Calculated properties

[HSE06 ΔSCF on r2SCAN+rVV10 geometries] a-SiO2 with OH coverage of 4.1 nm⁻², C atom (in a molecule with no bond to the surface; bonded to 3 H and C) of intact adsorbed RuCpEt(CO)2, surface concentration Γ = 0.69 nm⁻² (remark: not checked against measurements; one small patch, and a learned potential made the glass; the surface is metastable, as it has a lower form): core-level C 1s binding-energy shift (relative to C bonded to 3 H and C in gaseous RuCpEt(CO)2) = -0.41 eV